Simulation summary

Formula  Symmetry  Case  Method  Remark  Computed band gap [eV]
SnAl2MgO6  R3  -  HSE06  -  5.23
chalcopyrite SnMgSb2  -  -  vdW-DF3-opt1  -  0.29
RuMnCrSb  F-43m  (110) facet, 6.5 Å thick  HSE06  -  0.00
Nb2MnS6  C2/m  -  PBEsol+DMFT  not the ground state  0.00